DFT results

formula, case, method, remark, result
hydrogen–silver neutral-atom pair in isolation, "lowest state found, head-on (180° c.m. scattering), c.m. energies", scalar-relativistic PBE0, not checked against measurements, turning-point distance for a collision energy of 1000 eV 0.1944 Å; turning-point distance for a collision energy of 3000 eV 0.1044 Å
gaseous Ru(CO)3(CNMe), name: tricarbonyl(methyl isocyanide)ruthenium, r2SCAN-D4//ωB97X-D3(BJ), not checked against measurements, vertical ionization potential 7.66 eV; adiabatic IP 6.90 eV; EA_v 0.93 eV; AEA 1.55 eV; anion vertical detachment energy 2.16 eV
H_i in amorphous InGaZnO₄, averaged over samples, DD-PBE0 + transition-state theory with r2SCAN prefactors, "a learned potential made the glass; the activation energy is too high, to judge by measurements", "log10(D [cm²/s]) (q = +1, T = 100 °C) -19.2; log10(D [cm²/s]) (q = +1, T = 200 °C) -15.4; log10(D [cm²/s]) (q = +1, T = 300 °C) -12.9; log10(D [cm²/s]) (q = +1, T = 400 °C) -11.2"
vapor-phase SiCl₂(PH₃) splitting into neutral SiCl₂ and PH₃ fragments, -, B2GP-PLYP-D3(BJ)//ωB97X-D3(BJ), not checked against measurements, bond dissociation energy (BDE) at 0 K 0.37 eV